Task: estimate the DFT-HSE06 result for H substituting for O (next to 1 Ru) in layered perovskite Sr2RuO4 (I4/mmm) (1 in 20) (remark: doubtful: it includes the strain energy of another functional's geometry).
Answer: substitution energy 2.51 eV

Task: estimate the PET-OMat-S (machine-learned potential) result for a Sn(P) center in CrVO4-type aluminium phosphate (sublattice concentration 1/8).
Answer: substitution energy 6.26 eV

Task: estimate the DFT-r2SCAN result for Au substituting for Pt in Pt2PdSi4 (R-3m) (1 in 8).
Answer: substitution energy 1.94 eV

Task: estimate the HSE06+D3(BJ) result for a S(Se) center (next to 1 Bi and 5 Sb) in Bi2Sb4Se3Te6 (P1) (sublattice concentration 1/6) (remark: doubtful: it includes the strain energy of another functional's geometry).
Answer: substitution energy -0.01 eV

Q: What does rVV10 give for an Al(Ge) center (next to 2 S and 4 Se) in Sn2Ge2SSe7 (Pm) (sublattice concentration 1/4)?
A: The substitution energy is -1.55 eV.

Task: estimate the DFT-PBEsol result for Ba substituting for K in KNbO3 (Amm2) (1 in 6).
Answer: substitution energy -2.38 eV

Task: estimate the r²SCAN+SOC result for a Bi(Zr) center (site 1 of 2) in SnZr4S8 (R-3m) (sublattice concentration 1/8).
Answer: substitution energy 4.34 eV

Q: What does DFT-HSE06 give for a Pt(Ge) center in hexagonal Mn3Ge (P63/mmc) (sublattice concentration 1/6) (remark: doubtful: it includes the strain energy of another functional's geometry)?
A: The substitution energy is -0.80 eV.

Q: What does DFT-r2SCAN give for a Se(Br) center (6-fold site) in BaLi2CsBr5 (P4/mmm) (sublattice concentration 1/20)?
A: The substitution energy is 3.04 eV.

Q: What does r²SCAN+D3(BJ) give for Al substituting for Ga (next to 4 Sb) in Ga7P2As2Sb3 (P1) (1 in 14)?
A: The substitution energy is 0.02 eV.

Task: estimate the mBEEF result for a Sb(Si) center in Sc5Si2Bi (Fmmm) (sublattice concentration 1/8) (remark: doubtful: it includes the strain energy of another functional's geometry).
Answer: substitution energy -0.18 eV

Q: What does DFT-HSE06 give for a Ni(Zn) center (site 1 of 2) in monoclinic zinc diarsenide (sublattice concentration 1/8) (remark: doubtful: it includes the strain energy of another functional's geometry)?
A: The substitution energy is 0.72 eV.

Q: What does r²SCAN+D3(BJ) give for a W(Mo) center (site 2 of 2) in Mo3V5 (P4/mmm) (sublattice concentration 1/12)?
A: The substitution energy is 0.13 eV.

Q: What does r²SCAN+SOC give for Sn substituting for Ga (4-fold site) in La2Au4AgGa3 (C222) (1 in 9) (remark: doubtful: it includes the strain energy of another functional's geometry)?
A: The substitution energy is -0.19 eV.

Task: estimate the TM result for a H(O) center (site 2 of 5) in silicon dioxide (Cmc21) (sublattice concentration 1/16) (remark: doubtful: it includes the strain energy of another functional's geometry).
Answer: substitution energy 6.65 eV

Task: estimate the DFT (LDA) result for a Ta(Al) center (site 2 of 2) in strontium dialuminate (C2/c) (sublattice concentration 1/8) (remark: doubtful: it includes the strain energy of another functional's geometry).
Answer: substitution energy 4.25 eV

Q: What does optB88-vdW give for a Ti(Sc) center (next to 1 Co, 4 Rh, 6 Sc and 3 Zn) in ZnCoRh2Sc4 (R-3m) (sublattice concentration 1/16) (remark: doubtful: it includes the strain energy of another functional's geometry)?
A: The substitution energy is 0.48 eV.

Task: estimate the GAM result for a Pb(Cd) center in sphalerite-type cadmium selenide (sublattice concentration 1/16) (remark: doubtful: it includes the strain energy of another functional's geometry).
Answer: substitution energy 0.54 eV

Task: estimate the DFT-r2SCAN result for a Ni(Ge) center in Ti5Ge3 (P63/mcm) (sublattice concentration 1/12).
Answer: substitution energy 1.57 eV

Task: estimate the PET-MAD-S 1.6 (machine-learned potential) result for Pb substituting for In in Ag4InBi (F-43m) (1 in 4).
Answer: substitution energy -0.10 eV

Task: estimate the r²SCAN+D3(BJ)-ATM result for a Lu(Nb) center (site 2 of 2) in niobium diselenide (P63/mmc) (sublattice concentration 1/12).
Answer: substitution energy -0.71 eV

Task: estimate the SevenNet-l3i5 (machine-learned potential) result for a Cd(Si) center in hexagonal diamond silicon (sublattice concentration 1/48).
Answer: substitution energy 1.34 eV

Task: estimate the DFT (LDA) result for an Y(La) center (site 2 of 3) in lanthana (R-3) (sublattice concentration 1/12) (remark: doubtful: it includes the strain energy of another functional's geometry).
Answer: substitution energy -0.50 eV

Q: What does DFT-HSE06 give for Cr substituting for Mo in A15 Mo3Sn (Pm-3n) (1 in 24) (remark: doubtful: it includes the strain energy of another functional's geometry)?
A: The substitution energy is 1.61 eV.